Formula, Symmetry, System, Method, Calculated band gap Eg [eV], lab value
half-Heusler TiCoSb, F-43m, +1.6% biaxial strain in the (001) plane, DFT (LDA), 1.01, -
cubic PtAu₃, Pm-3m, on the lattice of PtPd3, HSE12s, 0.00, -
monoclinic Ta₂O₅, C2/m, "+2% biaxial strain in the (100) plane, other dimensions held", DFT-HSE06, 4.09, unstrained Ta2O5 (orthorhombic): band gap = 4.1 eV
Ti2V3Fe, R-3m, -, HSE12, 0.00, -
monoclinic Al₃PAsSb, Cm, -, vdW-DF-cx, 0.90, -
CdPb2Se3, P-3m1, on the lattice of MgPb2Se3, vdW-DF-C09, 0.34, -
tetragonal AuCu₂AsTe₄, I-42m, on the lattice of AgCu2AsTe4, PBEsol+D3, 0.00, -
tetragonal AgInSe₂, -, -, r2SCANh, 0.92, "band gap = 1.24 eV (chalcopyrite, direct)"
orthorhombic In₂Ga₃AlSb₆, Pmm2, -, DFT-PBEsol, 0.00, -
Hf3SSe2Te3, P3m1, -, MN12-SX, 0.00, -
trigonal BaMg₂SbBi, P3m1, on the lattice of SrMg2SbBi, DFT-HSE06, 1.22, -
orthorhombic Bi₂WO₆, Aea2, -, DFT-HSE06, 3.31, -
hexagonal LaCd₃Al₂, P6/mmm, -, r2SCAN+SOC, 0.00, -
trigonal Ga₃AlAsSb₃, P3m1, -, r2SCAN+SOC, 0.00, -
monoclinic Ba₂AgAuO₄, C2/m, +3.38% shear strain between [100] and [001], LAK, 1.15, -
hexagonal Na₂AgAuTe₂, P-6m2, -, optB88-vdW, 0.00, -
monoclinic Ba₂ReH₇, Cm, -1.6% biaxial strain in the (001) plane, GLLB-SC, 3.04, -
rhombohedral Ba₂AuO₂Cl, R-3m, -1% biaxial strain in the (11-20) plane, DSH+SOC, 4.93, -
Ca4TiSiO8, Cmmm, -, DFT-HSE06, 4.46, -
rhombohedral AlSiTe, R-3m, +4.5% shear strain between [1-100] and [0001], DFT-HSE06, 1.34, -
orthorhombic Al₄P₂AsSb, Amm2, +1.5% biaxial strain in the (001) plane, DFT-HSE06, 1.26, -
rhombohedral CaZrO₃, R3c, -, r2SCANh, 5.91, -
hexagonal PrAuSn, P6₃mc, -, DFT-PBEsol, 0.00, -
trigonal TaNb₅S₆, P-31m, +3% biaxial strain in the (0001) plane, LDA (VWN), 0.00, -